First-principles data

Task: estimate the r²SCAN result for Th2ScNi2 [P4/mbm, tetragonal].
Answer: electrons per atom (filled shells, Ni 3d) 8.8 and band centre from the Fermi level (filled shells, Ni 3d) -2.27 eV